gaseous InH(NMe2)2, name: bis(dimethylamido)hydridoindium; ωB97X-D3(BJ); In–H distance (center to ligand) 1.708 Å; In–N distance (center to ligand) 2.010 Å; ∠H–In–N 120 °; θ_N-In-N 120 °
gas-phase reaction ZnH(NH2) → Zn(NH2) + H; a collision-limit estimate on r2SCAN-D4//PBE0-D3(BJ) (remark: not checked against measurements); log10(k∞,max/s⁻¹) at 200 °C -20.3; log10(k∞,max/s⁻¹) at 300 °C -13.9; log10(k∞,max/s⁻¹) at 400 °C -9.4
amorphous Si2N2O with surface concentrations [NH2] = 1.7 nm⁻², [OH] = 3.4 nm⁻² and [NH] = 3.4 nm⁻², etch step (*NH)2(*O)Si(OH) + HCl(g) → (*NH)(*O)SiCl(OH) + *NH2 (HCl breaking the Si-N back bond), Si site, starting coordination 2 O (1.62, 1.66 Å) + 2 N (1.70, 1.73 Å), rupture of the 1.73 Å bond, lateral cell area 1.18 nm²; r2SCAN+rVV10 (remark: this method missed its lab check on barriers; a higher saddle may lie on the way; a proton is already shared or passed in the adsorbed state; its edge-sharing tetrahedra may be unusually reactive; one patch of a glass that a learned potential made; one site of one small amorphous model; the saddle covers only a later part of the step; the surface is metastable, as it has a lower form); activation barrier relative to the adsorbed reactants 0.89 eV
sapphire (Al2O3), oxygen self-interstitial adjacent to the oxygen self-interstitial (O_i–O_i), q = -2; DFT (r2SCAN) (remark: such values missed their lab check, which had only other elements); Al 2p initial-state CLS (binding-energy scale, perfect-crystal reference) of one atom at a distance of 1.5 Å from the defect centre -0.44 eV; initial-state Al 2p BE shift vs. pristine bulk (one atom at 1.9 Å from the defect center, lower-valued of 2 distinct environments there) -0.77 eV; initial-state chemical shift of the aluminum 2p binding energy, referenced to the perfect lattice, for the atom with the higher value of 2 distinct kinds lying 1.9 Å from the centre of the defect -0.65 eV; Al 2p initial-state CLS (binding-energy scale, perfect-crystal reference) of one atom at a distance of 2.0 Å from the defect centre -1.06 eV; Al 2p initial-state CLS (binding-energy scale, perfect-crystal reference) of one atom at a distance of 3.1 Å from the defect centre -0.53 eV; Al 2p initial-state CLS (binding-energy scale, perfect-crystal reference) of one atom at a distance of 3.2 Å from the defect centre -0.51 eV
α-quartz SiO2 (P3221), Al on Si's site next to Al on Si's site, charge -1, spin 1/2, about C1 symmetry, nucleus: Al with 4 O at 1.70 to 1.82 Å, part of the defect, 1.82 Å from the atom with the most spin; hybrid DFT (HSE06); aluminum-27 nuclear quadrupole coupling eQV_zz/h 11.1 MHz; quadrupolar asymmetry parameter ηQ 0.29; Voronoi atomic spin population ρ -0.006 electrons; s-orbital spin population in the atom's PAW sphere -0.003 electrons; p-projected spin magnetization within the atom's PAW sphere -0.006 electrons; d-projected spin magnetization within the atom's PAW sphere -0.001 electrons
perovskite SrTiO3 with 4 Ba for Sr in 8 formula units, one quasi-random cell, stress-free, space group Cc, pseudocubic axes a ≤ b ≤ c, single domain at 0 K and fixed strain; r2SCAN+rVV10 with PBEsol's Born charges and ε∞ (remark: this method missed its lab check; functionals disagree over twofold along one direction; the cell is polar, so this may be a frozen ferroelectric's response; omits the quantum motion that keeps real SrTiO3 non-polar); mean static relative permittivity 110; static relative permittivity along the a axis 120; static relative permittivity along the b axis 120; static εr along c 90.5
adsorbed HfCl4 on clean In0.5Ga0.5As(110), intact molecule, surface coverage 0.69 nm^-2; RPBE-D3//r2SCAN+rVV10 (remark: the same calculation in r2SCAN+rVV10 missed its lab check; the alloy is an ordered stand-in); Ead (negative values indicate attraction to the surface) -0.94 eV
H-covered Si(001)-2×1, with one Ge atom just under the site, reaction GeH4(g) + H* → GeH3* + H2(g) (exchange with a surface group; the molecule's Ge atom gives one of its own H atoms to the leaving group, and takes the surface's) at a surface Si atom, 2.36 nm² cell; r2SCAN+rVV10; ΔE_ZPE of the intrinsic activation barrier (adsorbed state → TS) -0.12 eV; zero-point vibrational contribution to the energy of the activated complex, relative to the separated reactants -0.09 eV; ZPE shift of the initial-state adsorption energy (before reaction) 0.03 eV; zero-point vibrational energy (ZPVE) correction to the reaction energy between separated reactants and separated products -0.11 eV
AlSb (F-43m), In on Al's site; hybrid DFT (HSE06); single stable charge state of the dopant 0.00 e
antiparallel bilayer of PtS2 on GaS sliding from AbbA BaC to AbbA CbA stacking, anion positions in capital letters, lowest plane first, strained to remove the lattice mismatch; rev-vdW-DF2 (remark: not checked against measurements); lattice parameter a 3.573 Å; change in the electrostatic potential step (top vacuum minus bottom vacuum) -110.0 mV; switchable vertical polarization in 2D (half the absolute difference in areal dipole density between the two states) 0.487 pC/m
a free-standing (101) film of 3 cation layers cut from tetragonal (P42/nmc) ZrO2, indexed on a 3.6 × 3.6 × 5.2 Å cell, with 4 H2O taken up on each face per 45 Å² cell; HSE06 on r2SCAN+rVV10 geometries (remark: not checked against measurements; sensitive to the arrangement of H); absolute vacuum-level difference between the two surfaces 0.01 eV; ionisation potential shift relative to the clean slab (measured from the bulk valence band maximum, averaged over the two faces) -1.66 eV
bare InP (001) slab with a mixed-dimer 2×4 reconstruction, reaction P2(g) → P2* (adsorption of a growth species), cell cross-section 2.77 nm² parallel to the surface; r2SCAN+rVV10 (remark: not checked against measurements; a bond of the slab itself opens); ΔE_ads (negative when energetically favorable) -2.52 eV
aqueous hydrolysis step [Ge(C2H4NO2)(OH)4]⁻ + H2O → [Ge(C2H4NO2)(OH)5]²⁻ + H⁺, ligand, in any protonation state: glycinate; LC-ωPBE-D3(BJ)/SMD//B3LYP-D4 with no outer waters and a literature proton hydration energy (remark: the same calculation in ωB97M-V/SMD missed its lab check; the method's mean absolute error on like measurements is 4.1 log units); pK_a at 25 °C 21.7
aqueous [AlCl(H2O)5]²⁺, octahedral, singlet; ωB97M-V/SMD//B3LYP-D4 with 12 explicit outer waters; net IAO charge on the outer-sphere waters 0.88 e
the product complex of the gas-phase ligand exchange SiBr4 + AlCl3 → SiBr3Cl + AlBrCl2, singlet; ωB97X-D3(BJ); interatomic distance R(Si-Br) for the bond cleaved during the reaction 3.96 Å; MBO(Si–Br) for the bond broken during the reaction 0.02; interatomic distance R(Al-Cl) for the bond cleaved during the reaction 3.88 Å; MBO(Al–Cl) for the bond broken during the reaction 0.00; Si-Cl bond distance (bond that forms during the reaction) 2.00 Å; MBO of the Si–Cl bond that forms in the reaction 1.33
gas-phase reaction AsI3 + NH3 → AsI2(NH2) + HI; ωB97M(2)//PBE0-D3(BJ) (remark: not checked against measurements); reaction enthalpy change, ΔH_rxn (298 K) 60.5 kJ/mol